Computed values

## aqueous cleavage of the Si-O bond of SiF3-OAs(OH)2 (a cluster model of arsenic-doped oxide) by water, 3 further explicit waters, in pure water, associative path
B3LYP-D4/C-PCM results
remark: this method missed its lab check
Gibbs free energy rise ΔG (25 °C, between the two barrier-defining points of ωB97M-V): 20.2 kJ/mol

## monoclinic InGaZnO4 (IGZO) [P2/m, No. 10], Al incorporated on the Ga sublattice complexed with a Zn-on-Ga antisite defect, Ga and Zn ordered in rows, charge 0, spin 1/2, about Cs symmetry, nucleus: O with 1 Al at 1.84 Å and 2 Zn at 2.09 to 2.10 Å, with the most spin
r2SCAN on HSE06 geometries results
nuclear quadrupole coupling constant of ¹⁷O: -8.51 MHz
N↑ − N↓ in the atom's Voronoi cell: 0.590 electrons

## (0001) surface of β-Si3N4 with NH2 and NH coverages of 6.0 and 6.0 nm⁻², C atom (in C5H13O2Si; bonded to 3 H and C) of the adsorbed product of the step N-H* + Si(nPr)(OMe)3 → N-Si(nPr)(OMe)2* + MeOH, coverage 0.67 per nm²
r2SCAN ΔSCF on r2SCAN+rVV10 geometries results
remark: its lab check passed, but had no case like this; the product may have lower forms
binding energy Eb of the carbon 1s level with respect to the vacuum level of the surface without adsorbates (calibrated to one measured line): 289.40 eV

## amorphous SiO2 surface with an OH density of 4.1 nm⁻², reaction [CHO2]* + Ru(EtCp)2 → EtCp* + [CHO2]Ru(EtCp) (Ru(EtCp)2 = bis(ethylcyclopentadienyl)ruthenium) at a full inhibitor layer of HCOOH (bound by HCOOH + OH* → CHO2* + H2O; 4.1 per nm²), 1.45 nm² cell, gas at 10 Pa
transition-state theory on HSE06-D3(BJ)//r2SCAN+rVV10 results
remark: not checked against measurements; from a constrained structure, not a true saddle; one patch of a glass that a learned potential made; the slab has a lower form; with estimated vibrations
log10 of the site-normalized net reaction rate in s⁻¹ at 150 °C, with competing channels neglected: -38.2
log10 of the site-normalized net reaction rate in s⁻¹ at 250 °C, with competing channels neglected: -31.5
log10 of the site-normalized net reaction rate in s⁻¹ at 350 °C, with competing channels neglected: -27.0

## a regular Si-Si bond with added H and OH near the interface of nitrided SiO2 on Si(001), 1.2 Å into the Si from interface 1
HSE06 hybrid DFT results
remark: one site in one model; a lower structure may be missing; not checked against measurements
passivation reaction energy (negative if exothermic) exchanging atoms with H2 molecules and O2 molecules (Fermi level at mid-gap of Si): -3.12 eV
passivation reaction energy (negative if exothermic) from H2O (Fermi level at mid-gap of Si): -0.5 eV

## hydroxylated m-HfO2(-111) (2.3 terminal OH/nm², 2.3 bridging OH/nm²), reaction O-H* + SiMe3(NMe2) → O-SiMe3* + HNMe2 (SiMe3(NMe2) = (dimethylamino)trimethylsilane), 1.31 nm² cell, gas at 10 Pa
transition-state theory on rev-vdW-DF2//r2SCAN+rVV10 results
remark: this method missed its lab check on sticking probabilities; the reference surface relaxed to a lower form
log10 of the reverse rate constant in s⁻¹ at 250 °C: -0.6
decadic logarithm of the reaction probability per incident molecule at 250 °C: -6.9

## decomposition of adsorbed SiO to O and Si adatoms over silicon-terminated IrSi(011) (lattice constants ordered b < a < c)
harmonic transition-state theory on optB88-vdW//rev-vdW-DF2 results
remark: the same calculation in rev-vdW-DF2 missed its lab check on barriers
200 °C forward rate constant, log10(k/s⁻¹): -5.5
300 °C forward rate constant, log10(k/s⁻¹): -2.3
400 °C forward rate constant, log10(k/s⁻¹): 0.0
log10 of the reverse rate constant in s⁻¹ at 300 °C, per site at unit coverages: 9.6
log10 of the reactive sticking probability at 300 °C: 0.0

## silicon-I, C on a lattice site complexed with Sb on a lattice site, charge 0, spin 1/2, about C3v symmetry, nucleus: C with 3 Si at 1.94 Å and 1 Sb at 2.58 Å, part of the defect and with the most spin
r2SCAN on HSE06 geometries results
remark: in a test radical the isotropic part was over 25% off the all-electron value
isotropic ¹³C hyperfine coupling constant: 189 MHz
b(¹³C) (where A∥ = a + 2b): 25.7 MHz

## OH-terminated amorphous Al2O3 (7.2 OH nm⁻²), C atom (in C12H33HfN4; bonded to 2 H, N and C; C-N 1.48 Å, C-C 1.52 Å) of reacted Hf(NEtMe)4 (turned into C12H33HfN4 (with H from the slab, on O)), coverage 0.45 per nm²
PBEsol ΔSCF on r2SCAN+rVV10 geometries results
remark: not checked against measurements; one small patch, and a learned potential made the glass; the surface is metastable, as it has a lower form; other products may be lower
C 1s XPS peak shift in binding energy, referenced to C with bonds to 2 H, N and C in Hf(NEtMe)4 vapour: 0.36 eV

## CH2C(C)CH* on O-precovered Ru(0001), 3.9 O nm⁻², 1.02 nm² cell
rev-vdW-DF2 results
net QTAIM charge on the adsorbate: -0.81 e
work-function difference between the surface with and without the adsorbate: -0.32 eV
largest harmonic frequency of the adsorbed species: 3126 cm^-1

## Mg substituting for one Al atom at a depth of 2.2 Å in Al/Ir-terminated IrAl(110)
RPBE on rescaled rev-vdW-DF2 geometries results
remark: the same calculation in rev-vdW-DF2 missed its lab check on pure metals
substitution energy of Mg for Al relative to bulk Mg and bulk Al: 1.08 eV
E_segr from a like site at 4.4 Å depth to this site (negative if exothermic): 0.27 eV

## bare TiN(100), MoO2Cl2 adsorbed on a full inhibitor layer of aniline (bound by aniline → C6H6N* + ½ H2; 4.5 per nm²), less one molecule per cell,, 1.78 nm² cell, gas at 10 Pa
transition-state theory on rev-vdW-DF2//r2SCAN+rVV10 results
remark: not checked against measurements; with estimated vibrations
base-10 logarithm of the equilibrium fractional coverage of the intact adsorbate at 400 °C, without reactions: 0.0

## antipolar orthorhombic (Pbca) ZrO2 with Y on 6.25% of the cation sites and compensating vacancies on 1.56% of the O sites, clamped to the polar phase's (001) plane at +1% biaxial strain, in its own lowest orientation, one quasi-random Zr30Y2O63 cell
DFT-LDA results
remark: not checked against measurements
shortest edge length of the pseudo-cubic unit cell: 4.969 Å
intermediate pseudo-cubic cell parameter: 5.082 Å
length of the longest pseudocubic cell edge: 5.273 Å

## subsurface interstitial S under the Al/Sc-terminated Al3Sc(111) surface, 1.1 S atoms/nm², most stable site 2.15 to 4.3 Å deep
r2SCAN+rVV10 on rescaled rev-vdW-DF2 geometries results
remark: the same calculation in rev-vdW-DF2 missed its lab check on pure metals; metastable, as a structure with a displaced host atom lies over 1 eV lower
absorption energy (μ_S = E(H2S) − E(H2), gas-phase references, exothermic negative): 1.62 eV
E − E(S on surface): 3.91 eV

## dissociation of adsorbed Si2 into 2 adsorbed Si atoms on Al/Rh-terminated RhAl(110)
harmonic transition-state theory on rev-vdW-DF2 results
remark: this method missed its lab check on barriers; an adsorbate's atoms are at most weakly bonded to each other
200 °C forward rate constant, log10(k/s⁻¹): 12.2
300 °C forward rate constant, log10(k/s⁻¹): 12.3
400 °C forward rate constant, log10(k/s⁻¹): 12.3

## germanium-doped wurtzite Al0.67Sc0.33N (12.5% of the cation sites) with 4.17% compensating cation vacancies, stress-free, one quasi-random Al24Sc16Ge6N48 cell, uniform polarization reversal through the layered hexagonal structure
HSE06 on r2SCAN+rVV10 geometries results
remark: not checked against measurements
ferroelectric switching barrier: 113.2 meV per formula unit